Computed values

With r²SCAN, we obtain for NiInIO6 (space group P42nm) an enthalpy of formation of -0.9 eV atom⁻¹.

With r²SCAN, we obtain for YZr2Si2 (space group P4/mbm) a volume of 20 Å3/atom.

Calculations on Sr3In2Sn (space group Cmmm) with r²SCAN yield a Vzz at the In nucleus of -1.21 ×10²¹ V/m², a (Vxx − Vyy)/Vzz at the In site of 0.10, an In quadrupolar coupling constant CQ (absolute value) of 22.6 MHz, a max. NQR freq. (In) of 3.77 MHz, a Vzz at the Sn nucleus of 13.3 ×10²¹ V/m² and a (Vxx − Vyy)/Vzz at the Sn site of 0.15.

With r²SCAN, we obtain for CaMg5As4 (space group P-3m1) an energy above hull (E_hull) of 17 meV/atom, a cohesive energy per atom of 3.16 eV atom⁻¹ and a D_calc of 3.45 g/cm3.